Computed values

## SrH2, (001)-oriented film, thickness ~14 Å, Cl replacing the outermost H atoms
DFT-PBE results
electron affinity χ: 2.33 eV

## Sc4InAl2GaN8 (#10), Zn_{Al} center, substitution level 1/4
DFT-r2SCAN results
substitution energy: 3.54 eV